The Ge<sub>Al</sub>-H<sub>i</sub> associate in 2H-AlN (charge +1, spin 1/2, about Cs symmetry, nucleus: Ge with 4 N at 1.87 Å, part of the defect, 2.52 Å from the atom with the most spin) was studied in HSE06 hybrid DFT (remark: this charge is never the stable one), where its quadrupole coupling eQVzz/h of ⁷³Ge equals -3.61 MHz, its field-gradient asymmetry η equals 0.68, its net spin on the atom (in its Voronoi cell) equals 0.001 electrons, its net s spin on the atom (in its PAW sphere) equals 0.001 electrons and its net d spin on the atom (in its PAW sphere) equals -0.001 electrons.